Simulation summary

Formula	Case	Method	Nearest nonbonded approach of adsorbate Si to surface H [Å]
trisilylamine adsorbed on α-cristobalite SiO2(101) with 4.9 Si-CH3 per nm²	non-dissociative adsorption, θ = 0.61 nm⁻²	r2SCAN+rVV10	2.96